| crystal | symmetry | case | method | remark | defect formation enthalpy ΔHf [eV] |
|---|---|---|---|---|---|
| tetragonal LaPtInGa2 intermetallic | P4/nmm | neutral Pt-on-La antisite (Pt_{La}), 30-site supercell, all Δμ = 0 relative to the elemental phases | r2SCAN | - | 4.1 |
| anti-K2NiF4-type K4OBr2 | - | neutral vacancy on the O sublattice (V_{O}), 35-site supercell, all Δμ = 0 relative to the elemental phases | HSE06 | doubtful: it includes the strain energy of another functional's geometry | 4.6 |
| Ti3Ta2Ge3 | P63/mcm | neutral Ta vacancy, 32-atom cell, from the pure elements | PET-OMat-S (machine-learned potential) | - | 1.4 |
| monoclinic PbC2N2S2 | C2/c | neutral vacancy on the N sublattice (V_{N}), 28-site supercell, all Δμ = 0 relative to the elemental phases | HSE06 | - | 2.7 |
| tetragonal PdIn2 intermetallic | I4/mcm | neutral vacancy on the In sublattice (V_{In}), 24-atom supercell, In-rich conditions | PET-MAD-S 1.6 (machine-learned potential) | - | 0.9 |
| HfPd3Ga2 | P-3m1 | neutral Pd vacancy (next to 7 Ga, 1 Hf and 6 Pd), 36-atom cell, from the pure elements | r2SCAN | - | 1.3 |
| MgCuAs | Pnma | neutral Mg vacancy (9-fold site), 48-atom cell, from the pure elements | PBEsol | doubtful | 1.1 |
| monoclinic CdHg5STe5 | Cm | neutral Te-on-Hg antisite (Te_{Hg}) (site 2 of 5), 36-site supercell, all Δμ = 0 relative to the elemental phases | LDA | doubtful: it includes the strain energy of another functional's geometry | 1.5 |
| Sc3Zn2Ga | P4/mmm | neutral H interstitial, 24-atom cell, from the pure elements | PBEsol | - | -0.3 |
| tetragonal TiSi4C5 | I-4 | neutral Si-on-C antisite (Si_{C}) (next to 3 Si and 1 Ti), 40-site supercell, all Δμ = 0 relative to the elemental phases | AM05 | doubtful: it includes the strain energy of another functional's geometry | 2.9 |
| trigonal AuCuIn2Sn4 intermetallic | P3m1 | neutral In-on-Sn antisite (In_{Sn}) (next to 3 Cu), 32-site supercell, all Δμ = 0 relative to the elemental phases | SG4 | doubtful: it includes the strain energy of another functional's geometry | 0.1 |
| monoclinic YCo4Ni8 intermetallic | C2/m | neutral Co-on-Ni antisite (Co_{Ni}) (10-fold site), 26-site supercell, all Δμ = 0 relative to the elemental phases | MS-B86bl | doubtful: it includes the strain energy of another functional's geometry | 0.0 |
| tetragonal BaGaAlS4 (barium gallium aluminum sulfide) | P4/nbm | neutral Ga-on-Al antisite (Ga_{Al}), 28-site supercell, all Δμ = 0 relative to the elemental phases | HSE06 | doubtful: it includes the strain energy of another functional's geometry | 1.1 |
| cubic Ba2ScTiO6 (barium scandium titanium oxide) | Fm-3m | neutral H interstitial defect (H_{i}), 30-site supercell, all Δμ = 0 relative to the elemental phases | PBEsol | doubtful | -1.7 |
| cubic IrPdSi (iridium palladium silicide) | F-43m | neutral Ir-on-Si antisite (Ir_{Si}), 48-site supercell, all Δμ = 0 relative to the elemental phases | r2SCAN+D3(BJ) | - | 4.7 |
| triclinic AuSb2F12 | P-1 | neutral vacancy on the F sublattice (V_{F}) (site 3 of 6), 30-site supercell, all Δμ = 0 relative to the elemental phases | SevenNet-0 (machine-learned potential) | doubtful: it includes the strain energy of another functional's geometry | 2.2 |